Task: estimate the HSE06 on r2SCAN geometries result for an O vacancy (charge +1; the missing O was bonded to 1 In, 1 Ga and 1 Zn; nearest metals Ga at 1.5 Å, Zn at 2.0 Å, In at 2.4 Å, Zn at 3.0 Å and In at 3.6 Å) in low-density amorphous InGaZnO4 (5.24 g/cm³) (remark: not checked against measurements; a learned potential made the glass; this form is never the stable one in HSE06).
Answer: standard deviation of the whole ESR pattern from In, Ga and H hyperfine splittings 64.7 mT, standard deviation of the whole ESR pattern from In, Ga and H hyperfine splittings (without the nucleus that adds most) 12.4 mT and participation ratio of the spin (as a share of a cell of about 170 atoms) 0.038

Task: estimate the LAK on r2SCAN geometries result for an O vacancy (charge +1; the missing O was bonded to 1 In and 2 Ga; nearest metals In at 1.6 Å, Ga at 2.6 Å, Ga at 3.1 Å, Zn at 3.3 Å and Ga at 3.4 Å) in amorphous InGaZnO_x (In/Ga/Zn molar ratio 1/4/1) (remark: not checked against measurements; a learned potential made the glass; this form is never the stable one in HSE06).
Answer: standard deviation of the whole ESR pattern from In, Ga and H hyperfine splittings 714.0 mT, standard deviation of the whole ESR pattern from In, Ga and H hyperfine splittings (without the nucleus that adds most) 13.0 mT and participation ratio of the spin (as a share of a cell of about 170 atoms) 0.023

Task: estimate the LAK on r2SCAN geometries result for interstitial H (charge 0; as H on metal; nearest metals Zn at 1.7 Å, Zn at 1.8 Å, Zn at 3.0 Å, In at 3.6 Å and In at 3.7 Å) in amorphous InGaZnO_x (In/Ga/Zn molar ratio 3/1/2) (remark: not checked against measurements; a learned potential made the glass; the structure isn't a minimum in HSE06; this form is never the stable one in HSE06).
Answer: standard deviation of the whole ESR pattern from In, Ga and H hyperfine splittings 13.6 mT, standard deviation of the whole ESR pattern from In, Ga and H hyperfine splittings (without the nucleus that adds most) 11.8 mT and participation ratio of the spin (as a share of a cell of about 170 atoms) 0.065

Q: What does LAK on r2SCAN geometries give for an O vacancy (charge +1; the missing O was bonded to 4 In; nearest metals In at 2.1 Å, In at 2.2 Å, In at 2.6 Å, In at 2.6 Å and In at 3.7 Å) in amorphous InGaZnO_x (In/Ga/Zn molar ratio 3/1/1) (remark: not checked against measurements; a learned potential made the glass; it may ionize in a larger cell; this form is never the stable one in HSE06)?
A: The standard deviation of the whole ESR pattern from In, Ga and H hyperfine splittings is 250.3 mT, the standard deviation of the whole ESR pattern from In, Ga and H hyperfine splittings (without the nucleus that adds most) is 84.0 mT and the participation ratio of the spin (as a share of a cell of about 170 atoms) is 0.074.

Task: estimate the DFT-r2SCAN result for an O vacancy (charge +1) in amorphous Ga-Zn oxide (Ga:Zn = 1:5) (remark: not checked against measurements; a learned potential made the glass; such forms are almost never the stable ones; some sites may ionize in a larger cell; some sites aren't minima in HSE06).
Answer: standard deviation of the whole ESR pattern from In, Ga and H hyperfine splittings (mean over 30 sites) 29.4 mT, standard deviation of the whole ESR pattern from In, Ga and H hyperfine splittings (lowest of 30 sites) 0.2 mT, standard deviation of the whole ESR pattern from In, Ga and H hyperfine splittings (highest of 30 sites) 80.8 mT and scatter (1σ) of the standard deviation of the whole ESR pattern from In, Ga and H hyperfine splittings (over 30 sites) 29.5 mT

Q: What does HSE06 on r2SCAN geometries give for an O vacancy holding two H (charge +1; as one H on metal and a hydroxyl; the missing O was bonded to 3 Ga; nearest metals Ga at 2.0 Å, Ga at 2.2 Å, Ga at 2.6 Å, Ga at 2.7 Å and Ga at 2.9 Å) in amorphous Ga2O3 (a-Ga2O3) (remark: not checked against measurements; a learned potential made the glass; this form is never the stable one in HSE06)?
A: The standard deviation of the whole ESR pattern from In, Ga and H hyperfine splittings is 116.2 mT, the standard deviation of the whole ESR pattern from In, Ga and H hyperfine splittings (without the nucleus that adds most) is 9.2 mT and the participation ratio of the spin (as a share of a cell of about 180 atoms) is 0.022.

Q: What does HSE06 on r2SCAN geometries give for an O vacancy (charge +1; the missing O was bonded to 3 Ga; nearest metals Ga at 1.7 Å, Ga at 2.7 Å, Ga at 2.7 Å, Ga at 3.2 Å and Ga at 3.3 Å) in non-crystalline In-Ga oxide of metal composition In:Ga = 1:5 (remark: not checked against measurements; a learned potential made the glass; this form is never the stable one in HSE06)?
A: The standard deviation of the whole ESR pattern from In, Ga and H hyperfine splittings is 167.8 mT, the standard deviation of the whole ESR pattern from In, Ga and H hyperfine splittings (without the nucleus that adds most) is 22.8 mT and the participation ratio of the spin (as a share of a cell of about 180 atoms) is 0.018.

Q: What does HSE06 on r2SCAN geometries give for interstitial H (charge 0; as H on metal; nearest metals Zn at 1.8 Å, Zn at 2.4 Å, Ga at 2.7 Å, Ga at 2.8 Å and In at 3.3 Å) in amorphous InGaZnO_x (In/Ga/Zn molar ratio 1/3/6) (remark: not checked against measurements; a learned potential made the glass; the structure isn't a minimum in HSE06; this form is never the stable one in HSE06)?
A: The standard deviation of the whole ESR pattern from In, Ga and H hyperfine splittings is 19.6 mT, the standard deviation of the whole ESR pattern from In, Ga and H hyperfine splittings (without the nucleus that adds most) is 1.5 mT and the participation ratio of the spin (as a share of a cell of about 150 atoms) is 0.027.

Q: What does LAK on r2SCAN geometries give for an O vacancy (charge +1; the missing O was bonded to 2 In and 2 Zn; nearest metals In at 1.8 Å, Zn at 2.0 Å, In at 2.6 Å, Zn at 3.0 Å and Zn at 3.0 Å) in non-crystalline In-Zn oxide of metal composition In:Zn = 1:2 (remark: not checked against measurements; a learned potential made the glass; this form is never the stable one in HSE06)?
A: The standard deviation of the whole ESR pattern from In, Ga and H hyperfine splittings is 287.3 mT, the standard deviation of the whole ESR pattern from In, Ga and H hyperfine splittings (without the nucleus that adds most) is 4.7 mT and the participation ratio of the spin (as a share of a cell of about 160 atoms) is 0.055.

Task: estimate the HSE06 on r2SCAN geometries result for an O vacancy (charge +1; the missing O was bonded to 1 In, 1 Ga and 2 Zn; nearest metals Zn at 2.2 Å, Ga at 2.3 Å, In at 2.5 Å, Zn at 2.7 Å and Zn at 2.9 Å) in amorphous InGaZnO_x (In/Ga/Zn molar ratio 1/1/2) (remark: not checked against measurements; a learned potential made the glass; this form is never the stable one in HSE06).
Answer: standard deviation of the whole ESR pattern from In, Ga and H hyperfine splittings 67.2 mT, standard deviation of the whole ESR pattern from In, Ga and H hyperfine splittings (without the nucleus that adds most) 7.3 mT and participation ratio of the spin (as a share of a cell of about 160 atoms) 0.039

Q: What does DFT-r2SCAN give for an O vacancy (charge +1; the missing O was bonded to 2 Ga and 2 Zn; nearest metals Ga at 1.9 Å, Zn at 1.9 Å, Zn at 2.5 Å, Zn at 3.0 Å and Ga at 3.1 Å) in amorphous Ga-Zn oxide (Ga:Zn = 1:1) (remark: not checked against measurements; a learned potential made the glass; this form is never the stable one in HSE06)?
A: The standard deviation of the whole ESR pattern from In, Ga and H hyperfine splittings is 39.2 mT, the standard deviation of the whole ESR pattern from In, Ga and H hyperfine splittings (without the nucleus that adds most) is 7.3 mT and the participation ratio of the spin (as a share of a cell of about 160 atoms) is 0.057.

Task: estimate the DFT-r2SCAN result for interstitial H (charge 0; as H on metal; nearest metals Zn at 1.7 Å, In at 2.7 Å, In at 2.9 Å, Zn at 2.9 Å and In at 3.5 Å) in amorphous InGaZnO_x (In/Ga/Zn molar ratio 5/1/3) (remark: not checked against measurements; a learned potential made the glass; the structure isn't a minimum in HSE06; this form is never the stable one in HSE06).
Answer: standard deviation of the whole ESR pattern from In, Ga and H hyperfine splittings 20.4 mT, standard deviation of the whole ESR pattern from In, Ga and H hyperfine splittings (without the nucleus that adds most) 9.9 mT and participation ratio of the spin (as a share of a cell of about 170 atoms) 0.033